- a-SiO₂ (4.1 OH/nm²), band of the Si-O stretch of OH bonded to Si (mixed with the antisymmetric Si-O stretch of O bonded to two Si; the lower in wavenumber of 2 such; 2 modes per cell) at the reacting site after the step O-H* + O-SiMe2(NMe2)* → (O)2SiMe2* + HNMe2 (earlier: SiMe2(NMe2)2 binds at O-H and loses NMe2 as HNMe2), 1.5 nm² cell: rev-vdW-DF2 (remark: one small patch, and a learned potential made the glass; the product may have lower forms) mean length of the bonds involved in the stretch 1.625 Å
- Si(100)-(2×1)-H phase with all dimers doubly occupied as H–Si–Si–H, band of the antisymmetric C-H stretch of CH3 bonded to O (4 modes per cell) at the reacting site after the step Si-H* + SiPh(OMe)3 → Si-SiPh(OMe)2* + MeOH, 1.2 nm² cell: rev-vdW-DF2 (remark: the product may have lower forms) mean length of the bonds involved in the stretch 1.103 Å
- amorphous InGaZnO4 with 6.9 OH per nm², band of the Ga-O stretch of O bonded to two Ga and two Zn (one mode per cell) at the reacting site before the step O-H* + O-ZnEt* → (O)2Zn* + C2H6 (earlier: ZnEt2 binds at O-H and loses Et as C2H6), 1.2 nm² cell: rev-vdW-DF2 (remark: one small patch, and a learned potential made the glass) mean length of the bonds involved in the stretch 1.949 Å
- β-Si3N4(0001) with 6.0 NH2 and 6.0 NH per nm², band of the antisymmetric Si-N stretch of NH2 bonded to two Si (one mode per cell) at the reacting site before the step N-MoF5* + N2H4 → N-MoF4(NHNH2)* + HF (earlier: MoF6 binds at N-H and loses F as HF; one surface proton had also moved), 1.5 nm² cell: r2SCAN+rVV10 mean length of the bonds involved in the stretch 1.825 Å, Cartesian IFC between the bonded atoms in the bond direction 9.7 eV/Å²
- hydroxylated monoclinic HfO2(-111), with 2.3 terminal OH and 2.3 bridging OH per nm², band of the Hf-O stretch of OH bonded to Hf and Zr (one mode per cell) at the reacting site after the step O-H* + ZrCl4 → O-ZrCl3* + HCl, 1.3 nm² cell: PBEsol (remark: the product may have lower forms) mean length of the bonds involved in the stretch 2.140 Å
- Ru(0001), with a quarter layer of O in hcp hollows (2×2), band of the C-C stretch of CH bonded to two C and Pt (mixed with the bend of CH bonded to two C and Pt; antisymmetric deformation of CH3 bonded to Pt; the highest in wavenumber of 4 such; one mode per cell) at the reacting site after the step Pt(MeCp)Me3 → C9H15Pt* + H* (Pt(MeCp)Me3 dissociates at a C-H bond of the ring's methyl), 1.0 nm² cell: rev-vdW-DF2 (remark: the product may have lower forms) mean length of the bonds involved in the stretch 1.413 Å
- clean (110) surface of molybdenum, band of the symmetric C-H stretch of CH2 bonded to C and three Mo (one mode per cell) at the reacting site before the step Et* → CH2=CH2* + H* (earlier: Et is adsorbed alone), 1.1 nm² cell: r2SCAN+rVV10 mean length of the bonds involved in the stretch 1.126 Å, Cartesian IFC between the bonded atoms in the bond direction 22.2 eV/Å²